Crystal  Symmetry  System  Functional  Frequency of the lowest Γ-point optical mode (negative values denote imaginary frequencies) [cm-1]  Average high-frequency dielectric constant  Zero-frequency electronic refractive index (directional average)
rhombohedral Al2CS  R3m  -3% biaxial strain in the (0001) plane, other dimensions held  PBE  140.6  7.077  2.660